Calculated properties

## interfacial diffusion of Ni at the Rh(111)/α-Al2O3(0001) coincidence interface with Al termination, 3:1 coincidence cell, rotation angle 30°, Al2O3 strained by -2.2% and -2.2%
PBEsol results
remark: the same calculation in r2SCAN missed its lab check; an idealized interface; the cell's two interfaces act on each other across the thin layer
substitutional nickel energy relative to the most stable nickel state there: 0.00 eV
excess energy of the Ni_Rh–V_Rh defect complex over the most favorable Ni state there: 1.04 eV
energy difference between the Ni interstitial or interstitialcy and the most stable state of Ni there: 1.54 eV

## Ni grain-boundary diffusion in fcc Rh along the Σ5 (310)[001] symmetric tilt boundary
RPBE results
remark: the same calculation in r2SCAN missed its lab check
substitutional nickel energy relative to the most stable nickel state there: 0.00 eV
energy difference between the Ni interstitial or interstitialcy and the most stable state of Ni there: 0.39 eV